DFT results

When Th2GeP (R-3m) is calculated with PBEsol, the minimum eigenvalue of the electron-phonon resistivity tensor ρe-ph at room temperature is 21.52 micro-ohm cm, the ρ_max/ρ_min over crystal directions is 1.09, the resistivity due to phonon scattering at 77 K, calculated with Ziman's formula is 3.57 micro-ohm cm, the phonon-limited TCR at room temperature is 0.36 % per K, the electron momentum relaxation time at room temperature (Drude model) is 14.5 fs and the PBEsol plasma energy is 3.85 eV.
When L12 MnPt3 (Pm-3m) is calculated with PBEsol, the minimum eigenvalue of the electron-phonon resistivity tensor ρe-ph at room temperature is 7.65 micro-ohm cm, the average phonon-limited current spin polarization is 50 %, the unsigned mean current spin polarisation with phonon scattering alone is 50 % and the maximum spin polarization of the phonon-limited current over all directions is 50 %.
We ran r²SCAN on MgTi₃N₄ (Cmmm) and found that its minimum eigenvalue of the electron-phonon resistivity tensor ρe-ph at room temperature is 29.04 micro-ohm cm.
We ran r²SCAN on 1T-cobalt ditelluride and found that its minimum eigenvalue of the electron-phonon resistivity tensor ρe-ph at room temperature is 21.39 micro-ohm cm.